DFT results

RPBE predicts that V_O near the a-Al2O3/a-SiO2 interface (6.1 Å into the amorphous SiO2 from interface 1, total charge 0, reaction: among the atoms of Si-Si + HF, a step that breaks F-H and forms Si-H and Si-F) (remark: one path at one site in one model; may include a change elsewhere in the stack; the reactants have a lower arrangement; not checked against measurements) has an energy change from the isolated neutral site and gaseous HF to the initial state of 0.39 eV.

RPBE predicts that an ordinary Si-Si bond in the interfacial region of SiO2 on relaxed Si0.25Ge0.75(001) (0.7 Å into the Si0.25Ge0.75 from interface 2, total charge 0, reaction: Si-Si + HF → Si-F + H-Si) (remark: one path at one site in one model; an end point may not be fully relaxed; not checked against measurements) has an energy change from the isolated neutral site and gaseous HF to the initial state of 0.34 eV, an energy of the transition state with respect to the neutral site plus free HF of 1.96 eV and a formation energy of the final state from the neutral site and gas-phase HF of 0.44 eV.